First-principles data

Q: What does r2SCAN meta-GGA give for Ag$_{4}$K$_{4}$Rb$_{4}$As$_{3}$P (space group Cm, No. 8)?
A: The formation energy is -0.47 eV per atom.

Q: What does HSE06 hybrid DFT give for the (001) surface of Cu$_{6}$Pt$_{2}$Mn (space group C2/m, No. 12) (11.1 Å thick film) (remark: not the ground state)?
A: The magnetic moment is 0.51 μB per atom.

Q: What does HSE06 hybrid DFT give for In$_{3}$Hf$_{12}$Mg (space group P4/mmm, No. 123)?
A: The formation energy is -0.07 eV per atom.

Q: What does MACE-MPA-0 (machine-learned potential) give for CrMn$_{4}$Ti$_{3}$ (space group Im$\bar{3}$m, No. 229)?
A: The formation energy is -0.23 eV per atom.

Q: What does SCAN give for the (100) surface of LiRbSe (space group P4/nmm, No. 129) (6.8 Å thick film) (remark: doubtful: it includes the strain energy of another functional's geometry)?
A: The surface energy is 0.41 J/m².

Task: estimate the r2SCAN meta-GGA result for a neutral vacant Bi site in Bi$_{2}$TmO$_{4}$Cl (space group P4/mmm, No. 123) (32-atom host supercell).
Answer: density of states within about 0.4 eV of the Fermi level 0.391 states/eV per atom, spin polarisation near the Fermi level -55.01 %, net spin moment of the cell 10.96 μB and largest spin moment on one atom 2.142 μB

Task: estimate the TM result for the (100) surface of BiSn$_{2}$Au$_{3}$ (space group P2$_{1}$/m, No. 11) (14.4 Å thick film) (remark: doubtful).
Answer: density of states within about 0.2 eV of the Fermi level 0.442 states/eV per atom

Q: What does MS-B86bl give for Ge replacing In in Al$_{2}$InAs$_{3}$ (space group Cc, No. 9) (1 in every 8 substituted) (remark: doubtful: it includes the strain energy of another functional's geometry)?
A: The substitution energy is 1.20 eV.

Q: What does r²SCAN+D3(BJ) give for Bi$_{2}$STeCl$_{2}$ (space group P3m1, No. 156)?
A: The lattice constant a is 4.145 Å and the lattice constant c is 12.31 Å.

Task: estimate the r2SCAN meta-GGA result for Pb substituting for Ga (site 4 of 8) in Ga2AsSb (space group Cm) (1 in 24).
Answer: lattice constant a 7.291 Å, lattice constant b 4.209 Å, lattice constant c 27.50 Å, mean distance from the doped site to its 4 nearest neighbours 2.814 Å and change in volume per atom 1.803 %

Task: estimate the WC result for Al$_{6}$Co$_{6}$Nb$_{2}$WTa (space group I4mm, No. 107) (remark: doubtful: it includes the strain energy of another functional's geometry).
Answer: energy of mixing from TaNbCo3Al3 and WNbCo3Al3 in the P4mm structure -0.723 meV/atom

Task: estimate the r²SCAN+D3(BJ)-ATM result for ScSH (space group P$\bar{6}$m2, No. 187).
Answer: volume 12.3 Å³ per atom

Task: estimate the HISS+SOC result for the (100) surface of AlSb (space group P4$_{2}$/mnm, No. 136) (11.2 Å thick film).
Answer: electron affinity 4.66 eV
When AlSb (zincblende, F-43m) is measured, the electron affinity is 3.65 eV.

Task: estimate the r2SCAN meta-GGA result for the (001) surface of Mg3Zn9Al2 (space group Immm) (11.7 Å film).
Answer: density of states within about 0.2 eV of the Fermi level 0.318 states/eV per atom

Task: estimate the HSE06 hybrid DFT result for a (110)-oriented film of NiV (roughly 9 Å in thickness, a {100} face of the cubic parent, outermost nickel substituted with platinum).
Answer: work function 4.85 eV

Task: estimate the r2SCAN meta-GGA result for neutral antisite Sc on the Sn sublattice in SnPtRuSc (space group I$\bar{4}$m2, No. 119) (32-atom host supercell).
Answer: density of states within about 0.4 eV of the Fermi level 0.287 states/eV per atom

Q: What does GGA-PBEsol give for the (100) surface of Ga$_{4}$InAs$_{4}$Sb (space group Imm2, No. 44) (6.2 Å thick film)?
A: The surface energy is 0.65 J/m².

Task: estimate the HSE06+D3(BJ) result for neutral antisite Ga on the Se sublattice (site 2 of 3) in ordered GaSe$_{0.5}$S$_{0.5}$ (space group Cm, No. 8) (36-site supercell, all Δμ = 0 relative to the elemental phases) (remark: doubtful: it includes the strain energy of another functional's geometry).
Answer: formation energy 3.61 eV

Task: estimate the r2SCAN meta-GGA result for a neutral P-on-Sb antisite in In4P3Sb (space group R3m) (32-atom cell).
Answer: mean outward shift of the defect site's first shell of neighbours -0.174 Å and largest shift of a host atom 0.206 Å

Task: estimate the M06 result for Se substituting for O (14-fold site) in La3SiN3O2 (space group Fmm2) (1 in 8).
Answer: computed widest gap near the Fermi level 3.621 eV and computed gap between filled and empty levels 3.621 eV

Q: What does r2SCAN meta-GGA give for the (11-20) surface of MgCdSTe (space group R3m) (10.8 Å film)?
A: The ionization energy is 5.57 eV.

Task: estimate the r2SCAN meta-GGA result for a neutral vacant Se site (site 2 of 2) in Y$_{6}$SiAs$_{2}$Se$_{3}$ (space group C2/m, No. 12) (36-atom host supercell).
Answer: mean outward shift of the defect site's first shell of neighbours 0.006 Å and largest shift of a host atom 0.031 Å

Task: estimate the HSE06 hybrid DFT result for PdHfSi (space group P2$_{1}$/m, No. 11) (remark: doubtful: it includes the strain energy of another functional's geometry).
Answer: formation energy -1.08 eV per atom

Task: estimate the SevenNet-0 (machine-learned potential) result for LaSbO$_{4}$ (space group C2/c, No. 15).
Answer: formation energy -2.39 eV per atom